Calculated properties

crystal	case	theory	remark	result
non-crystalline SiO2 bearing 4.1 fluorine atoms per nm²	etch step (*O)SiF3 + HF(g) → *OH + SiF4(g) (HF breaking the last Si-O back bond; once the site has reacted with 2 HF), Si site with initial Si-F bond lengths of 1.56, 1.57 and 1.57 Å and Si-O of 1.60 Å, cleavage of the 1.60 Å bond, 1.45 nm² surface cell	r2SCAN+rVV10	one patch of a glass that a learned potential made; one site of one small amorphous model; the surface is metastable, as it has a lower form	zero-point energy term ΔZPE in the reaction barrier from the adsorbed state -0.06 eV; ZPE(TS) − ZPE(separated reactants) 0.01 eV; zero-point energy correction to the adsorption energy prior to reaction 0.07 eV; ZPVE term in ΔEr (sep. reactants → sep. products) 0.07 eV
4H-silicon carbide	B_Si–V_Si, most stable geometry for each charge state	DD-r2SCAN	the spin is unsure; not checked against measurements	ΔV_rel (q = -1, EF = EV) -2.6 Å³; V_rel (q = -1, EF = CBM) -3.1 Å³; strain derivative of the defect formation energy, dE_f/dε, for biaxial tension in the (001) plane, q = -1, EF at the VBM 95 meV/%; strain sensitivity of the defect formation energy under [100] uniaxial tensile stress, signed minimum over orientations (q = -1, Fermi level at VBM) -1 meV/%; max ∂E_form/∂ε for [100] uniaxial stress, tension positive, maximum taken over orientations, charge state q = -1, εF = VBM 65 meV/%